DFT results

Calculations on a 2D sheet of HfS8SnZr2 (#8) (layer count 1) with r²SCAN+D3(BJ) yield an electron affinity (EA) of 5.55 eV.
Calculations on a 2D sheet of S2Se2VW with DFT (PBEsol) (remark: doubtful) yield a density of states N(E) averaged over approximately E_F ± 0.4 eV of 0.516 states/eV per atom.
With PET-MAD-S 1.6+D3(BJ) (machine-learned potential), we obtain for Ga4S3Se3 (#1) a mean atomic volume of 22.8 Å3/atom.
With DFT (PBE), we obtain for the (110) surface of bct Sn (I4/mmm) (5.0 Å film) (remark: doubtful) a γ_surf of 0.24 J m⁻². In experiments on Sn (I41/amd), the mean surface energy is 0.685 J/m² (at the melting point).